With PBEsol, we obtain for the band of the Si-N stretch of NH2 bonded to Si (3 modes per cell) at the reacting site before the step N-H* + RuCp2 → N-Ru(C5H5)* + CpH on β-Si3N4(0001) with 6.0 NH2 and 6.0 NH per nm² (1.5 nm² cell) (remark: not checked against measurements; rough, from few k-points) a per-cell infrared absorption intensity summed over x and y in the surface plane of 320 km/mol.

Calculations on the band of the Si-O stretch of OH bonded to Hf and Si (mixed with the torsion of OH bonded to Si; 2 modes per cell) at the reacting site before the step O-H* + O-Hf(OH)3* → (O)2Hf(OH)2* + H2O (earlier: HfCl4 binds at O-H and loses Cl as HCl, then H2O replaces the grafted group's Cl with OH, releasing HCl (three times)) on SiO2 (amorphous, surface OH: 4.1 nm⁻²) (in-plane cell area of 1.5 nm²) with PBEsol (remark: not checked against measurements; one small patch, and a learned potential made the glass) yield an I_IR per cell (E ⊥ surface) of 18 km/mol.

Calculations on the band of the bend of H bonded to Ge and Si (mixed with the bend of GeH bonded to two Si; the lower in wavenumber of 2 such; one mode per cell) at the reacting site after the step H* + H* → H2(g) (with both atoms from the first of two neighbouring top atoms that aren't dimerised (SiH-H and GeH-H); each site atom also has an outer H) on H-passivated Si(001)-2×1 (in-plane cell area of 2.4 nm²) with r2SCAN+rVV10 (remark: not checked against measurements; the product may have lower forms) yield an I_IR per cell (E ⊥ surface) of 0.0 km/mol.